First-principles data

Formula  Symmetry  System  Method  Remark  E_form [eV/atom]
TiTcPdAl  F-43m  -  PET-OMat-S (machine-learned potential)  -  -0.65
Ta₂TiGe  Cmcm  -  AM05  doubtful: it includes the strain energy of another functional's geometry  -0.19
Hf₄Pd₄BiSb₃  Fmm2  -  r2SCAN+rVV10  doubtful: it includes the strain energy of another functional's geometry  -0.48
Co₃Pd₂Ge₃  P3m1  -  HSE06  doubtful: it includes the strain energy of another functional's geometry  0.00
Ti₃Cr₂C₂N₃  I4mm  -  PET-OMat-S (machine-learned potential)  -  -0.93
Bi5As4Te  Immm  -  r²SCAN  -  0.01
Pb2HfTiO6  Fm-3m  -  PBEsol  -  -2.45
SrMnO3  R-3c  -  HSE06  not the ground state  -2.24
Sc₃WHf₃N₈  R3̄m  -  HSE06  doubtful: it includes the strain energy of another functional's geometry  -1.69
PdFe₅B₂  Immm  ferromagnetically ordered  HSE06  doubtful: it includes the strain energy of another functional's geometry  0.09
Hf₃SnS₅Te₃  P3m1  -  MS-PBEl  doubtful: it includes the strain energy of another functional's geometry  -0.99
FeCo₄Ga₃  R3̄m  -  MACE-MPA-0 (machine-learned potential)  -  -0.25